| Crystal | Space group | measured | Theory | Result |
|---|---|---|---|---|
| NiIn(BO3)2 | No. 2 | - | r²SCAN+U | m_h* (9° from b) 1.3 m₀; hole effective mass at 24° from the normal to the bc plane 3.4 m₀; effective mass of holes in a direction inclined at 13° to [10−1] 14 m₀ |
| KFeBP2O8(OH) | No. 14 | - | r²SCAN+U | effective mass of holes in a direction inclined at 17° to [101] 5.0 m₀; effective mass of holes in the b direction 15 m₀; effective mass of holes in a direction inclined at 19° to [10−1] 23 m₀ |
| K3CoBr5 | I4/mcm | - | r²SCAN+U+rVV10 | hole effective mass m_h* in the (001) plane 3.0 m₀; c-axis hole effective mass 18 m₀ |
| K2NaTcO4 | No. 82 | - | r²SCAN | hole effective mass m_h* in the (001) plane 13 m₀; c-axis hole effective mass 6.1 m₀ |
| rhombohedral Sb2Te3 | R-3m | hole mass = 0.2 m_e (single crystal, in the basal plane, p-type, one type of hole, reflectivity), hole mass = 0.59 m_e (single crystal, along c, p-type, one type of hole, reflectivity) | r²SCAN+rVV10 | hole effective mass m_h* in the (001) plane 0.091 m₀; c-axis hole effective mass 0.24 m₀ |
| PrTeI | Pmmn | - | r²SCAN+rVV10 | hole mass along the a-axis 0.11 m₀; effective mass of holes in the b direction 0.30 m₀ |
| KZnInF6 | No. 163 | - | r²SCAN | hole effective mass m_h* in the (001) plane 22 m₀ |
| RbKSnS3 | No. 2 | - | r²SCAN+rVV10 | effective mass of holes at 3° to the a-axis 1.2 m₀; effective mass of holes at 3° to the ab-plane normal 7.5 m₀ |